Simulation summary

Si: the Si(001) surface with 2 O and 4 H added, and 2 Si removed, structure a33fc3 was studied in PBEsol, where its energy from the start equals -0.42 eV.